First-principles data

## Cu in No. 225, (110) in-plane biaxial strain of +1%
r²SCAN results
density of states within about 0.2 eV of the Fermi energy: 0.287 states/eV per atom
average Fermi velocity: 11.38 10⁵ m/s
ħω_p (directional average): 9.213 eV
direction-averaged ρλ: 6.629 10⁻¹⁶ Ω m²
strain-induced change in total energy: 2.203 meV atom⁻¹
mean in-plane stress σ$_{∥}$ (positive = tensile): 2.856 GPa
experiment: unstrained Cu (Fm-3m): plasma energy 8.76 eV (Drude fit to optical data)

## NaAlGeO4 in I-4, on the lattice of NaGaGeO4
GW (G0W0@HSE06) results
calculated min. direct gap: 7.814 eV

## Ta2O5 in Pmmn, +2% uniaxial strain along [001]
r²SCAN results
remark: doubtful: two programs disagree under PBEsol
distance from oxygen to the closest atom in its first coordination shell: 1.824 Å

## Y2Se3 in Fddd, on the lattice of Y2S3
r²SCAN results
remark: without LO-TO splitting
highest Γ-point phonon frequency: 256 cm⁻¹

## IrIn$_{2}$ in No. 189
optB88-vdW results
density of states within about 0.2 eV of the Fermi energy: 0.368 states/eV per atom

## HgO in P63mc, on the lattice of CdO
TASK results
calculated electronic band gap: 0.0 eV
experiment: unstrained HgO (Pnma): band gap 2.21 eV (300 K)

## Hf5BN4 in I4/m, at 6 GPa
r²SCAN results
mean atomic volume: 12 Å3/atom

## TaAlCu$_{4}$ in No. 216
r²SCAN results
ΔH$_{f}$: 0.0 eV atom⁻¹

## Mg$_{2}$C$_{3}$ in No. 58, -3.6% (001) biaxial strain, out-of-plane dimension fixed
LDA results
remark: without LO-TO splitting
highest Γ-point phonon frequency: 1842 cm⁻¹

## ZrSn$_{2}$S$_{3}$Se$_{3}$ in No. 156
optB88-vdW results
ΔH$_{f}$: -0.8 eV atom⁻¹

## In5AlAs3Bi3 in P3m1, -3% uniaxial strain along [11-20]
r²SCAN results
strain-induced change in total energy: 5.291 meV atom⁻¹
applied uniaxial stress (σ > 0 for tension): -1.807 GPa

## Rb2LiLuF6 in Fm-3m, on the lattice of Rb2LiScF6
HSE06 results
calculated electronic band gap: 9.4 eV

## MgBiS$_{2}$I in No. 12
mTASK results
calculated min. direct gap: 2.857 eV

## Cd$_{2}$Mg$_{3}$S$_{2}$Te$_{3}$ in No. 160, (0001) in-plane biaxial strain of +2%
AM05 results
mean atomic volume: 31 Å3/atom

## Ti$_{4}$N$_{3}$ in No. 65
GFN1-xTB (tight binding) results
bulk modulus K: 216 GPa

## Hf$_{3}$Pt$_{2}$ in No. 164
rev-vdW-DF2 results
ΔH$_{f}$: -0.7 eV atom⁻¹

## YHf$_{2}$B$_{6}$ in No. 191
PET-OMAD-S (machine-learned potential) results
remark: without LO-TO splitting
highest Γ-point phonon frequency: 775 cm⁻¹

## AlInGa2N2As2 in Pm
r²SCAN results
ΔH$_{f}$: -0.4 eV atom⁻¹

## CrCuTe4 in P2/m, -3% biaxial strain in the (100) plane
HSE06 results
calculated electronic band gap: 0.0 eV

## Sc3CoAu2 in P4/mmm
HSE06 results
mean atomic volume: 19 Å3/atom

## HfO2 in P42/nmc, -3.6% biaxial strain in the (001) plane
HSE06+BSE results
n(589 nm) with excitonic effects: 2.247
experiment: unstrained HfO2 (phase not stated): refractive index 2.08 (at 600 nm, 298 K)

## RhCu$_{2}$ in No. 71
r²SCAN results
density of states within about 0.2 eV of the Fermi energy: 1.018 states/eV per atom
average Fermi velocity: 3.186 10⁵ m/s
ħω_p (directional average): 5.672 eV
direction-averaged ρλ: 7.429 10⁻¹⁶ Ω m²

## In$_{3}$AlP$_{2}$ in No. 72
HSE06 results
minimum optical phonon frequency ω$_{min}$ at the Γ point (imaginary modes negative): 30.71 cm⁻¹

## SrCr$_{2}$C$_{2}$ in No. 139, +1% (001) biaxial strain, out-of-plane dimension fixed
r²SCAN results
density of states within about 0.2 eV of the Fermi energy: 0.396 states/eV per atom
spin polarization near the Fermi level: 20.53 %
largest on-site spin moment: 1.879 μB
strain-induced change in total energy: 1.535 meV atom⁻¹
mean in-plane stress σ$_{∥}$ (positive = tensile): 2.071 GPa